DFT results

Within GFN1-xTB (tight binding), Al2Ga2BP5 in R3m (R3m order with 29% unlike pairs) (remark: doubtful: it includes the strain energy of another functional's geometry) is found to have an E − E(R3m order, 43% unlike pairs) of 7.731 meV/atom.
ordered Mg0.2Hg0.4Zn0.4Te in R3m (R3m atomic arrangement with 29% mixed pairs) was studied in DFT-PBEsol, where its E − E(R3m order, 43% unlike pairs) equals 0.106 meV/atom.